Formula  System  Theory  Remark  Result
AlN(0001) with 75% of the top-layer Al atoms terminated by OH and 25% by H2O  etch step *Al + *OH + HF(g) + NH3(g) → *Al-F + H2O(g) + NH3(g) (HF turning OH into H2O, with NH3 as the proton's relay), 1.00 nm² surface cell  RPBE//r2SCAN+rVV10  not checked against measurements; the polar slab has an unscreened field; the surface is metastable, as it has a lower form  net energy change from separated reactants to separated products at the best site located -0.63 eV
COOH* fragmentation step giving CO* + OH* on an Mo(111) slab  -  rev-vdW-DF2  not checked against measurements  ΔE_r (each adsorbed species calculated separately) -1.03 eV
α-AlF3(11-20)  ligand transfer F* + TiCl4 → Cl* + TiFCl3, which hands Cl to a top Al atom (originally bonded to 5 F), 1.39 nm² cell  ωB97M-V//r2SCAN+rVV10  not checked against measurements  net reaction energy including product desorption, relative to the separated reactants 0.00 eV; reaction energy to the adsorbed products, referenced to the separated reactants, excluding desorption -1.64 eV; energy change on desorption of the gaseous product 1.64 eV
bond scission of adsorbed CH3CH(CH3)O that gives CH3C(CH3)O* and H* on nickel (111)  -  optB88-vdW//rev-vdW-DF2  not checked against measurements  ΔE_r (each adsorbed species calculated separately) 0.34 eV
non-crystalline Si3N4  reaction Si-N + H2S → Si-SH + H-N of one molecule with one Si-N bond, one bond chosen for a low-lying TS, d(Si–N) = 1.82 Å, ∠Si–N–Si = 90° and 134° from this bond, 4 N on the attacked Si, 3 Si on the leaving N  PBE0-D3(BJ) on r2SCAN+rVV10 geometries  the same calculation in r2SCAN+rVV10 missed its lab check on reaction energies; a learned potential made the glass; other bonds change too  ΔE_rxn (vs. free molecule + empty glass, negative = favourable) 0.80 eV
otherwise H-covered 4H-SiC(000-1)  reaction SiH2(g) → SiH2* (addition to dangling bonds; one Si atom bonds to the bare site) at a bare C atom, a neighbouring C bears H, 0.98 nm² cell  ωB97M-V//r2SCAN+rVV10  not checked against measurements; a structure isn't fully relaxed  reaction energy from separated reactants to product -3.33 eV
decomposition of adsorbed Al(acac)I into adsorbed AlI and adsorbed acetylacetonate on Al3Sc(111) with Al/Sc termination  acac: acetylacetonate  r2SCAN+rVV10//rev-vdW-DF2  this method puts whole depositions too far uphill  ΔE_r (each adsorbed species calculated separately) 0.26 eV
cleavage of bromine from surface-bound SiBr3CH3, with SiBr2CH3 and Br both staying adsorbed, on NbSi2(10-12) terminated by silicon  -  r2SCAN+rVV10//rev-vdW-DF2  not checked against measurements  ΔE_r (each adsorbed species calculated separately) -1.22 eV